First-principles data

## orthorhombic CuMn2Sn2 [Pmma], point defect Al_{Sn} (6-fold site), 12.5% Al-doped
PBEsol+DMFT results
maximum dynamically screened moment of a d shell in the paramagnetic state: 2.884 μB
max. instantaneous d moment: 3.197 μB

## trigonal KTlAu2Te2 [P-3m1], point defect V_{Au}^0, cell size N_atoms = 24
mBEEF results
N(E) within ~0.4 eV of E_F: 0.164 states/eV per atom

## cubic Ag3AsSe4 [P-43m], point defect Ge_{As}, 1 of 4 replaced
DFT (r2SCAN) results
substitutional energy: -0.83 eV

## rhombohedral SrAg2Zn [R-3m], (11-20) face, 4.5 Å slab
hybrid DFT (HSE06) results
calculated E_gap: 0.00 eV

## Be2CdSe3 [Fdd2]
DFT-PBEsol results
electron effective mass: 0.19 m_0

## cubic Co2FeSi [Fm-3m], point defect Pt_{Co}, 1 of 16 replaced
PBEsol+DMFT results
maximum dynamically screened moment of a d shell in the paramagnetic state: 2.532 μB
max. instantaneous d moment: 2.731 μB

## LaPt3Sn [P2], Bi substituting for Sn, 1 in 6
PET-OMAD-S (machine-learned potential) results
substitutional energy: 0.85 eV

## Cu2ZrTe3 [C2/m]
hybrid DFT (HSE06) results
calculated E_gap: 0.42 eV